Calculated properties

Q: What does r²SCAN give for TaON (Pca21)?
A: The net magnetic moment is 0.00 μB per atom.

Task: estimate the r²SCAN result for NaCl-type ScO.
Answer: shear modulus 109 GPa and Young's modulus 276 GPa

Q: What does Boltzmann equation in r²SCAN give for Ag₃B₅O₉ (P2₁2₁2₁) (temperature: 300)?
A: The mean lattice thermal conductivity at 300 K by the Boltzmann equation in r2SCAN is 1.10 W/(m K), the lattice thermal conductivity in its worst direction at 300 K by the Boltzmann equation in r2SCAN is 0.78 W/(m K), the ratio of the best direction's lattice thermal conductivity to the worst's at 300 K by the Boltzmann equation in r2SCAN is 1.77, the mean width of the phonons, as a share of their frequency, in r2SCAN at 300 K is 4.1 % and the share of the lattice thermal conductivity that is tunnelling between modes in r2SCAN at 300 K is 62 %.

Q: What does GGA-PBEsol give for B2 LaMg (Pm-3m)?
A: The density is 4.53 g/cm³, the energy above competing phases is -7 meV/atom and the states at Fermi level is 1.04 per eV per atom.